Calculated properties

According to DFT (r2SCAN), the AlGa$_{2}$Mg$_{3}$ (010) surface [Ibam, #72] (d$_{slab}$ = 7.1 Å) has a DOS within ~0.2 eV of E$_{F}$ of 0.398 states/eV per atom.

According to WC+SOC, CdZr [P4/nmm, #129] has a DOS within ~0.2 eV of E$_{F}$ of 0.735 states/eV per atom and an average Fermi velocity of 3.852 10⁵ m/s.

At the DFT (r2SCAN) level, the (10-10) surface of Mg2FeGa3 [P63/mmc] (13.5 Å film) shows a DOS within ~0.2 eV of E$_{F}$ of 0.352 states/eV per atom and a maximum atom-resolved spin moment of 2.678 μB.

According to hybrid DFT (HSE06), the AgPd$_{6}$Fe$_{2}$ (001) surface [C2/m, #12] (d$_{slab}$ = 7.6 Å) has a DOS within ~0.2 eV of E$_{F}$ of 0.366 states/eV per atom, a spin polarization around the Fermi energy of -39.79 % and a maximum atom-resolved spin moment of 3.689 μB.